Simulation summary

ScRh2Ge (Cmcm) by r²SCAN => bulk resistivity times mean free path along the axis where the product is largest 19.5 ×10⁻¹⁶ Ω m²
AgIn2Ga2 (P4/mbm) by r²SCAN => bulk resistivity times mean free path along the axis where the product is largest 11.5 ×10⁻¹⁶ Ω m²
TiTaN (Pnma) by r²SCAN => bulk resistivity times mean free path along the axis where the product is largest 29.9 ×10⁻¹⁶ Ω m²
BaMg2Si2 (P4/nmm) by r²SCAN => bulk resistivity times mean free path along the axis where the product is largest 463 ×10⁻¹⁶ Ω m²
Y6TiBi2 (P-62m) by r²SCAN+rVV10 => bulk resistivity times mean free path along the axis where the product is largest 64.2 ×10⁻¹⁶ Ω m², degree of spin polarization of the current 12 %
PtRhO4 (I41md) by r²SCAN => bulk resistivity times mean free path along the axis where the product is largest 31.1 ×10⁻¹⁶ Ω m², degree of spin polarization of the current -53 %
KLi6RhO6 (R-3m) by r²SCAN => bulk resistivity times mean free path along the axis where the product is largest 116 ×10⁻¹⁶ Ω m², degree of spin polarization of the current -100 %
ZrCu2Ga2 (I4/mmm) by r²SCAN => bulk resistivity times mean free path along the axis where the product is largest 13.7 ×10⁻¹⁶ Ω m²
MoCrFe (R-3m) by r²SCAN => bulk resistivity times mean free path along the axis where the product is largest 16.9 ×10⁻¹⁶ Ω m², degree of spin polarization of the current 17 %
Sn6Sb2AsTe3 (C2/m) by r²SCAN+rVV10 => bulk resistivity times mean free path along the axis where the product is largest 15.8 ×10⁻¹⁶ Ω m²
Co2AsP (P21/m) by r²SCAN => bulk resistivity times mean free path along the axis where the product is largest 23.2 ×10⁻¹⁶ Ω m², degree of spin polarization of the current 27 %
LaCoSb (Cmcm) by r²SCAN => bulk resistivity times mean free path along the axis where the product is largest 44.3 ×10⁻¹⁶ Ω m²
Pd3Au2Bi (Cmmm) by r²SCAN => bulk resistivity times mean free path along the axis where the product is largest 22.5 ×10⁻¹⁶ Ω m²
VCrIr6 (P-6m2) by r²SCAN => bulk resistivity times mean free path along the axis where the product is largest 15.5 ×10⁻¹⁶ Ω m²
Sr5Au4Sn (P4/mmm) by r²SCAN => bulk resistivity times mean free path along the axis where the product is largest 35.7 ×10⁻¹⁶ Ω m²
Sr2Al2Ge3 (C2/m) by r²SCAN => bulk resistivity times mean free path along the axis where the product is largest 82.8 ×10⁻¹⁶ Ω m²
Mg2ZnRuO6 (R3) by r²SCAN => bulk resistivity times mean free path along the axis where the product is largest 83.4 ×10⁻¹⁶ Ω m², degree of spin polarization of the current 100 %
MnCoAlB2 (Amm2) by r²SCAN => bulk resistivity times mean free path along the axis where the product is largest 22.3 ×10⁻¹⁶ Ω m²
marcasite cobalt disulphide by r²SCAN => bulk resistivity times mean free path along the axis where the product is largest 25.1 ×10⁻¹⁶ Ω m², degree of spin polarization of the current 100 %
ScAuGe (Pnma) by r²SCAN => bulk resistivity times mean free path along the axis where the product is largest 302 ×10⁻¹⁶ Ω m²
CeRh2Sn2 (P4/nmm) by r²SCAN => bulk resistivity times mean free path along the axis where the product is largest 32.8 ×10⁻¹⁶ Ω m²
Ti5Ga2Al (I4/mmm) by r²SCAN => bulk resistivity times mean free path along the axis where the product is largest 25.5 ×10⁻¹⁶ Ω m²
LaY2Pd9 (R-3m) by r²SCAN => bulk resistivity times mean free path along the axis where the product is largest 26.8 ×10⁻¹⁶ Ω m²
Y3ScNi8 (R3m) by r²SCAN => bulk resistivity times mean free path along the axis where the product is largest 22.4 ×10⁻¹⁶ Ω m²
WAl2 (Cmcm) by r²SCAN => bulk resistivity times mean free path along the axis where the product is largest 49.4 ×10⁻¹⁶ Ω m²
Dy2Ti3Si4 (P41212) by r²SCAN => bulk resistivity times mean free path along the axis where the product is largest 54.6 ×10⁻¹⁶ Ω m², degree of spin polarization of the current 7 %
Sr2In3Sn2 (C2/m) by r²SCAN => bulk resistivity times mean free path along the axis where the product is largest 72.1 ×10⁻¹⁶ Ω m²
HfIrPtCu (Pmmm) by r²SCAN => bulk resistivity times mean free path along the axis where the product is largest 34.3 ×10⁻¹⁶ Ω m²
Ca2IrZn7 (P-4m2) by r²SCAN => bulk resistivity times mean free path along the axis where the product is largest 51.5 ×10⁻¹⁶ Ω m²
NiCuSi (P63/mmc) by r²SCAN => bulk resistivity times mean free path along the axis where the product is largest 14.1 ×10⁻¹⁶ Ω m²
La2MgGa (P4/mmm) by r²SCAN => bulk resistivity times mean free path along the axis where the product is largest 19.2 ×10⁻¹⁶ Ω m²
VMn11Ga2Al2 (R-3m) by r²SCAN => bulk resistivity times mean free path along the axis where the product is largest 20.4 ×10⁻¹⁶ Ω m², degree of spin polarization of the current 46 %